Ti$_4$AuC$_2$Sb in P-6m2, (11-20) slab, slab thickness = 4.7 Å
functional: r2SCAN
nearest-neighbor distance averaged over all atoms: 2.231 Å
slab thickness d between the centres of the outermost atoms: 4.057 Å
minimum interatomic distance: 1.993 Å

Sc$_2$SbTe in R3m, (11-20) slab, slab thickness = 4.0 Å
functional: rev-vdW-DF2
remark: doubtful: it includes the strain energy of another functional's geometry
surface energy γ: 0.85 J/m2

IrAsSe in P2$_1$3
functional: PBEsol
volume: 17.5 Å³ per atom

GaAl$_6$N$_3$P$_4$ in R3m, neutral aluminum vacancy (site 1 of 6), calculated in a cell of 42 atoms
functional: HISS
remark: doubtful
cell spin magnetic moment: 0.111 Bohr magnetons
largest atomic spin magnetic moment: 0.062 Bohr magnetons

MgMn2F6 in R-3, (10-11) surface, 9.2 Å film
functional: r2SCAN+rVV10
surface energy γ: 0.51 J/m2

GaAl$_3$P$_2$Sb$_2$ in Cm, (010) slab, slab thickness = 6.2 Å
functional: TM
EA: 4.95 eV

CsCaP in P4/nmm, neutral P interstitial, 48-atom cell
functional: AM05
cell spin magnetic moment: 1 Bohr magnetons
largest atomic spin magnetic moment: 0.328 Bohr magnetons

FeCo$_4$Pt$_5$ in Pmmm
functional: MACE-MPA-0 (machine-learned potential)
volume: 13.6 Å³ per atom

SrMgGa$_4$ in P6/mmm, (10-10) slab, slab thickness = 11.8 Å
functional: mBEEF
WF: 4.25 eV

La$_3$CoAl$_3$Si$_2$ in P-62m
functional: PET-OMat-S (machine-learned potential)
remark: without LO-TO splitting
highest optical phonon frequency at Γ: 294 1/cm

Au9Sn in C2/m, (100) surface, 14.0 Å film
functional: PBEsol
WF: 5.11 eV

MoSi$_3$C$_4$ in Pmm2, neutral silicon vacancy (site 2 of 2), supercell size: 32 atoms, reference: pure elements
functional: r2SCAN
E$_{form}$: 5.53 eV

K$_2$Mn$_3$S$_4$ in P2/c, neutral manganese vacancy (site 2 of 2), calculated in a cell of 36 atoms
functional: r2SCAN
remark: not the ground state
average nearest-neighbor outward relaxation at the defect site: 0.239 Å
largest host-atom relaxation distance: 0.347 Å

Ru$_2$Co$_3$Ni$_5$ in P3m1, iridium-on-cobalt substitution (site 2 of 3), 16.7% Ir doping
functional: PBEsol
density of states within about 0.4 eV of the Fermi energy: 1.289 states/eV per atom
spin polarization near the Fermi level: -35.91 %
cell spin magnetic moment: 13.17 Bohr magnetons
largest atomic spin magnetic moment: 1.789 Bohr magnetons

CuMnBiSe$_3$ in P2$_1$/m, (001) slab, slab thickness = 16.5 Å
functional: HSE06
remark: not the ground state
calculated band gap: 0.81 eV

Ta2MoVS8 in Pmm2, Cl substituting for S (next to 2 Ta and 1 V), 12.5% Cl
functional: optB86b-vdW
density of states within about 0.4 eV of the Fermi energy: 0.469 states/eV per atom
cell spin magnetic moment: 0.000 Bohr magnetons
largest atomic spin magnetic moment: 0.000 Bohr magnetons

Al$_3$P$_2$Sb in P3m1
functional: r2SCAN
lattice parameter along the a axis: 4.031 Å
unit cell dimension c: 9.929 Å

Ti$_2$NbSn in Cmcm, (001) slab, slab thickness = 7.1 Å
functional: PBEsol
density of states within about 0.2 eV of the Fermi energy: 1.209 states/eV per atom

Ca$_3$NiAl$_3$Si$_2$ in P-62m, (10-10) slab, slab thickness = 5.9 Å
functional: BLYP
density of states within about 0.2 eV of the Fermi energy: 1.114 states/eV per atom

LaY$_3$In$_2$ in Pmc2$_1$, (110) slab, slab thickness = 14.0 Å
functional: HSE06
density of states within about 0.2 eV of the Fermi energy: 0.659 states/eV per atom

YSc$_3$Cu$_4$ in P4/mmm, tantalum-on-scandium substitution (site 3 of 3), on 1 of 12 sublattice sites
functional: r2SCAN
remark: doubtful: the average over energy may be far from the value at the Fermi level itself, and can even change the other way
density of states within about 0.4 eV of the Fermi energy: 0.705 states/eV per atom

YPdZnGe2 in I-4m2, Li substituting for Pd, 1 in 5
functional: LDA
density of states within about 0.4 eV of the Fermi energy: 0.252 states/eV per atom

Au$_5$Cu$_7$ in C2/m, neutral gold vacancy (next to 2 Au and 10 Cu), calculated in a cell of 36 atoms
functional: r2SCAN
average nearest-neighbor outward relaxation at the defect site: -0.133 Å
largest host-atom relaxation distance: 0.674 Å

VNbO$_4$ in Cmm2
functional: PBEsol
lattice parameter along the a axis: 6.569 Å
b-axis length: 6.660 Å
unit cell dimension c: 2.952 Å
D$_{calc}$: 5.344 g/cm³
nearest-neighbor distance averaged over all atoms: 1.951 Å
minimum interatomic distance: 1.932 Å

In$_4$P$_3$As in Pmm2
functional: CAM-B3LYP
calculated widest gap in the density of states around E$_F$: 3.294 eV
calculated E$_{gap}$ (HOMO-LUMO): 3.294 eV

AgHg$_2$GaSe$_4$ in I-42m
functional: PBEsol
formation energy from the elements: -0.30 eV/atom

Sr4CaCdN2Bi2 in P4/mmm
functional: rev-vdW-DF2
remark: doubtful: it includes the strain energy of another functional's geometry
formation energy from the elements: -0.89 eV/atom

LaCoSnN in P4/nmm
functional: MACE-MPA-0 (machine-learned potential)
volume: 18.1 Å³ per atom

VRu$_2$Si in P4/mmm
functional: HSE06
remark: doubtful
density of states within about 0.4 eV of the Fermi energy: 0.301 states/eV per atom
spin polarization near the Fermi level: 87.48 %

CoAlCl6 in C2
functional: HSE06
remark: doubtful: it includes the strain energy of another functional's geometry
formation energy from the elements: -1.22 eV/atom

TaReSi in P31m
functional: optB86b-vdW
density of states within about 0.4 eV of the Fermi energy: 0.578 states/eV per atom

TaTiNb$_5$Pd in Immm
functional: r2SCAN
volume: 17.3 Å³ per atom